Q: What does r2SCAN meta-GGA give for a-Ta<sub>0.5</sub>Y<sub>0.5</sub>O<sub>1.45</sub>N<sub>0.36</sub>/4H-SiC (remark: a learned potential made the glass)?
A: The insulator density is 6.730 g/cm³ and the insulator's optical permittivity is 4.470.

Task: estimate the r2SCAN meta-GGA result for a-AlGaO<sub>3</sub>/Ge (remark: a learned potential made the glass; this method failed its lab check).
Answer: insulator density 3.887 g/cm³ and insulator's optical permittivity 2.937